Computed values

Compound; Space group; Case; Method; Remark; Result
Ti2BiSb; P21; -; MS-PBEl; doubtful: it includes the strain energy of another functional's geometry; mixing enthalpy with respect to P213 TiBi and P213 TiSb 7.076 meV atom⁻¹
(101)-oriented rutile SnO₂ surface; P4₂/mnm; 10.7 Å slab; DFT-HSE06; -; γ_surf 1.63 J/m2
NiAsO₂; P1; neutral V_O (site 2 of 4), 32-atom supercell; DFT-r2SCAN; not the ground state; largest atomic shift in the host crystal 0.241 angstrom
(001)-oriented Zr₄CuSe₄S₄ surface; F4̄3m; 10.4 Å slab; DFT-HSE06; -; electron work function 4.55 eV
infinite-layer CaCuO₂; -; Ta_Ca, sublattice concentration 1/8; vdW-DF-cx; -; DOS near E_F (about ±0.4 eV) 0.197 states/eV per atom
Sr2Pd4ZnP3; P-4m2; Cu substituting for Pd (site 1 of 3), 1 in 16; r2SCAN+rVV10; -; DOS near E_F (about ±0.4 eV) 0.431 states/eV per atom
Mg₂AlGa₃Te₈; C2; -; DFT-PBEsol; -; E_form -0.45 eV per atom
Mg₃CdZn₂O₆; Pmm2; Cu_Zn (site 1 of 2), sublattice concentration 1/8; DFT-r2SCAN; -; "a 3.306 angstrom; b-axis lattice constant 3.306 angstrom; lattice constant c 13.69 angstrom; mean dopant-site bond length (CN = 4) 1.969 angstrom; lattice volume change on a per-atom basis -0.115 %"
MnNi₄Ge₆; I4̄2m; -; PBEsol+DMFT; -; "largest local d moment surviving at long times in the paramagnet 3.772 μB; largest instantaneous d-electron local moment 3.880 μB"
(100)-oriented CaRhSiN surface; P4/nmm; 3.9 Å slab; rVV10; doubtful; electron work function 3.76 eV
(001)-oriented TiNiSi-type YPdAl surface; -; 11.5 Å slab; DFT-PBEsol; -; γ_surf 1.60 J/m2
Ti₃Mo₂C₅; C2/m; -; DFT-PBEsol; -; "transverse wave speed c_T in a polycrystalline solid 5.702 km/s; Θ_D (elastic) 874.1 K"